Computed values

| formula | space group | method | lowest zone-center optical phonon frequency (negative if imaginary) [cm⁻¹] |
|---|---|---|---|
| tetragonal GaIn4N5 | I4/m | DFT (PBEsol) | -154.1 |
| tetragonal Zr2WIn | P4/mmm | DFT (r2SCAN) | 117.5 |